Simulation summary

Li3LuP2 (space group P-3m1, trigonal)
functional: r²SCAN
nearest neighbours (Li–P): 2.44 Å
nearest neighbours (Li–Li): 2.53 Å
nearest neighbours (Lu–P): 2.84 Å

Hf2ZrIr3 (space group Cmmm, orthorhombic)
functional: r²SCAN
nearest neighbours (Hf–Ir): 2.78 Å
nearest neighbours (Zr–Ir): 2.82 Å

Ag3GaAl4 (space group Pmn2_1, orthorhombic)
functional: r²SCAN
nearest neighbours (Ag–Al): 2.62 Å
nearest neighbours (Ga–Al): 2.72 Å

LaHfPd4Al2 (space group P-6m2, hexagonal)
functional: r²SCAN
nearest neighbours (Pd–Al): 2.59 Å
nearest neighbours (Hf–Pd): 2.78 Å
nearest neighbours (La–Pd): 3.09 Å

Ba2AuIn (space group P4/mmm, tetragonal)
functional: r²SCAN
nearest neighbours (Ba–Au): 3.58 Å
nearest neighbours (Ba–In): 3.58 Å

Cs2PdH6 (space group Fm-3m, cubic)
functional: r²SCAN
nearest neighbours (Pd–H): 1.63 Å
nearest neighbours (Cs–H): 3.24 Å

C5H6N2O2S (space group P-1, triclinic)
functional: r²SCAN+rVV10
nearest neighbours (H–N): 1.03 Å
nearest neighbours (C–H): 1.09 Å
nearest neighbours (C–O): 1.21 Å
nearest neighbours (C–N): 1.37 Å
nearest neighbours (C–S): 1.65 Å

Mn2V3Te8 (space group C2/m, monoclinic)
functional: r²SCAN+rVV10
nearest neighbours (Mn–Te): 2.72 Å
nearest neighbours (V–Te): 2.72 Å

Hf4FeCo (space group I422, tetragonal)
functional: r²SCAN
nearest neighbours (Hf–Co): 2.68 Å
nearest neighbours (Hf–Fe): 2.68 Å

Ti2Co3Ga (space group P-3m1, trigonal)
functional: r²SCAN
nearest neighbours (Ti–Co): 2.46 Å
nearest neighbours (Co–Ga): 2.50 Å

SrLa4Co2 (space group P-1, triclinic)
functional: r²SCAN
nearest neighbours (La–Co): 2.51 Å
nearest neighbours (Sr–La): 3.90 Å

KCoHfS3 (space group P2_1/m, monoclinic)
functional: r²SCAN
nearest neighbours (Co–S): 2.28 Å
nearest neighbours (Hf–S): 2.50 Å
nearest neighbours (K–S): 3.15 Å

PbCuTe2O7 (space group Pbcm, orthorhombic)
functional: r²SCAN+U
nearest neighbours (Te–O): 1.86 Å
nearest neighbours (Cu–O): 1.94 Å
nearest neighbours (Pb–O): 2.56 Å

Y2W2Ge2C (space group C2/m)
functional: r²SCAN
nearest neighbours (W–C): 2.01 Å
nearest neighbours (W–Ge): 2.58 Å
nearest neighbours (Y–C): 2.62 Å

Ca6GaGe2 (space group Immm, orthorhombic)
functional: r²SCAN
nearest neighbours (Ge–Ge): 2.55 Å
nearest neighbours (Ca–Ge): 2.98 Å
nearest neighbours (Ca–Ga): 3.23 Å

skinnerite (Cu3SbS3)
functional: r²SCAN
nearest neighbours (Cu–S): 2.24 Å
nearest neighbours (Sb–S): 2.45 Å

Pd12AgBi3 (space group P4/mmm)
functional: r²SCAN
nearest neighbours (Pd–Bi): 2.78 Å
nearest neighbours (Pd–Ag): 2.81 Å
nearest neighbours (Pd–Pd): 2.81 Å

Ca2MgAg (space group P4/mmm, tetragonal)
functional: r²SCAN
nearest neighbours (Ca–Ag): 3.20 Å
nearest neighbours (Ca–Mg): 3.45 Å

Mn3Co3Ga2 (space group Pmmm, orthorhombic)
functional: r²SCAN
nearest neighbours (Mn–Co): 2.52 Å
nearest neighbours (Co–Ga): 2.55 Å

SiP2Se6 (space group R3, rhombohedral)
functional: r²SCAN+rVV10
nearest neighbours (P–P): 2.19 Å
nearest neighbours (P–Se): 2.21 Å
nearest neighbours (Si–Se): 2.48 Å

CaLaCuAg (space group F-43m, cubic)
functional: r²SCAN
nearest neighbours (Ca–Cu): 3.18 Å
nearest neighbours (La–Ag): 3.18 Å
nearest neighbours (La–Cu): 3.18 Å

Pd5Al6 (space group Immm, orthorhombic)
functional: r²SCAN
nearest neighbours (Pd–Al): 2.57 Å

(NH4)2CuCl4·2H2O (space group P4_2/mnm, tetragonal)
functional: r²SCAN+rVV10
nearest neighbours (H–O): 0.99 Å
nearest neighbours (N–H): 1.03 Å
nearest neighbours (Cu–O): 1.93 Å
nearest neighbours (H–Cl): 2.08 Å

Zr3Pd4Cu2 (space group C2/m, monoclinic)
functional: r²SCAN
nearest neighbours (Cu–Cu): 2.65 Å
nearest neighbours (Zr–Pd): 2.72 Å